Simulation summary

Task: estimate the rev-vdW-DF2 result for the band of the symmetric Si-C stretch of CH3 bonded to Si (one mode per cell) at the reacting site after the step Si-H* + SiMe3(NMe2) → Si-SiMe3* + HNMe2 on Si(110), with one H on each top Si atom (1.3 nm² cell) (remark: not checked against measurements; the product may have lower forms).
Answer: IR intensity per cell with the field normal to the surface 6.5 km/mol

Q: What does rev-vdW-DF2 give for the band of the umbrella of CH3 bonded to O (3 modes per cell) at the reacting site after the step O-H* + Hf(OMe)4 → O-Hf(OMe)3* + MeOH on hydroxylated α-Al₂O₃(0001) with a bridging OH density of 15.3 nm⁻² (1.4 nm² supercell) (remark: not checked against measurements; the product may have lower forms)?
A: The IR intensity per cell with the field normal to the surface is 0.8 km/mol.

Task: estimate the rev-vdW-DF2 result for the band of the Ge-H stretch of GeH bonded to three Ge (one mode per cell) at the reacting site before the step Ge-H* + SiMe3(NMe2) → Ge-NMe2* + SiHMe3 on H/Ge(100)-(2×1) at 1 ML coverage (one H on each dimerized Ge) (1.3 nm² supercell) (remark: not checked against measurements).
Answer: IR intensity per cell with the field normal to the surface 24 km/mol

Task: estimate the GGA-PBEsol result for the band of the symmetric Si-C stretch of CH3 bonded to Si (one mode per cell) at the reacting site after the step O-H* + SiMe3(NMe2) → O-SiMe3* + HNMe2 on hydroxylated monoclinic ZrO₂(1̄11) (bridging OH density 4.5 nm⁻²) (1.3 nm² supercell) (remark: not checked against measurements; the product may have lower forms).
Answer: IR intensity per cell with the field normal to the surface 0.5 km/mol